Crystal & Symmetry & Case & Functional & Surface energy σ [J/m^2] \\
\hline
ScFe & I4/mcm & (110) surface & PBEsol & 1.62 \\
Ni12Al11Si & P-3m1 & (11-20) surface, no spin & r²SCAN & 1.70 \\
cubic Ti$_{3}$NbCo$_{8}$Al$_{4}$ & Pm$\bar{3}$m, no. 221 & (111)-oriented surface & PBEsol & 2.76 \\
tetragonal Fe$_{4}$Rh$_{3}$Ir$_{9}$ & P$\bar{4}$2m, no. 111 & (100)-oriented surface & r²SCAN & 2.67 \\
monoclinic ordered CuI$_{0.75}$Br$_{0.25}$ & Cm, no. 8 & (20$\bar{1}$)-oriented surface & r²SCAN & 0.02 \\
tetragonal CrTa$_{2}$O$_{7}$ & I$\bar{4}$m2, no. 119 & (101)-oriented surface & r²SCAN & 1.06 \\
MnGaSi & Pnma & (013) surface, no spin & r²SCAN & 1.99 \\
orthorhombic SrI$_{2}$ & Pbca, no. 61 & (210)-oriented surface & r²SCAN+rVV10 & 0.29 \\
KNdP4O12 & P21 & (100) surface & r²SCAN & 1.02 \\
monoclinic Y$_{6}$Mn$_{3}$Ni$_{7}$Ga$_{2}$ & C2/m, no. 12 & (112)-oriented surface & r²SCAN & 1.43 \\
Cr5B3 & I4/mcm & (111) surface, no spin & r²SCAN & 3.84 \\
cubic Mn$_{22}$GaB$_{6}$ & F$\bar{4}$3m, no. 216 & (111)-oriented surface & r²SCAN & 1.87 \\